First-principles data

mBEEF run on V4CrCo3 in P4/mmm, +2% biaxial strain in the (001) plane finished: electronic density of states near the Fermi level (within about 0.2 eV) = 0.652 states/eV per atom, near-EF spin polarization = 64.98 %, highest spin moment of any atom = 1.418 μB
HISS run on CuK2C2O6 in Fdd2, 9 GPa (remark: doubtful: the result may have an error that comes from the set-up or the analysis) finished: hole effective mass mh* harmonically averaged over directions = 3.867 m_e
r2SCAN run on 2H-barium nickel trioxide, (0001)-plane biaxial strain: +2% (remark: doubtful) finished: hole effective mass mh* harmonically averaged over directions = 2.359 m_e
SevenNet-l3i5 (machine-learned potential) run on In2NiCu2Ag3 in R3m finished: atomic volume = 16.6 A^3/atom
r²SCAN-L run on Cd2Nb5 in I4/mmm finished: calculated electronic band gap = 0.00 eV
PET-OMAD-S+D3(BJ) (machine-learned potential) run on C12H16HgN2S8 in C2/m finished: lowest zone-centre optic mode frequency (negative when imaginary) = -40.96 cm^-1
BEEF-vdW run on cotunnite HfO2 in Pnma finished: median optical excitation energy = 8.536 eV
r²SCAN+D3(BJ)-ATM run on C6H6In2F2O4 in P-1, 2 GPa finished: atomic volume = 10.0 A^3/atom
mTASK run on HfVSnS6 in P3m1, spins ferromagnetic finished: calculated electronic band gap = 0.00 eV
SevenNet-l3i5+D3(BJ) (machine-learned potential) run on C8H20AsLiO4 in C2/c, 9 GPa (remark: doubtful: it relaxed to a cell whose proportions differ from the given one's by over 8%) finished: atomic volume = 6.1 A^3/atom
r2SCAN run on Ga4Pd3RuSr2 in P-4m2 finished: enthalpy of formation = -0.66 eV atom⁻¹
mTASK run on manganese diboride (MnB2) in P6/mmm, uniaxial [0001] strain of -1.2% finished: net magnetic moment μ = 0.00 μ_B/atom; vs measured: unstrained MnB2 (AlB2 type, P6/mmm): saturation moment per atom 0.0633 μB